Calculated properties

Q: What does DD-r2SCAN give for the H–N complex (H_i–N_i) in monoclinic hafnium dioxide (spin-polarized, total moment 1 μB at charge state +3 and 0 μB at charge state +2, not the lowest-energy structure but a metastable one at charge state +2) (remark: the pair isn't bound at some charges)?
A: The mass-weighted displacement ΔQ between the charge states (+3/+2) is 3.52 amu^½ Å and the largest displacement of an atom between the charge states (+3/+2) is 0.40 Å.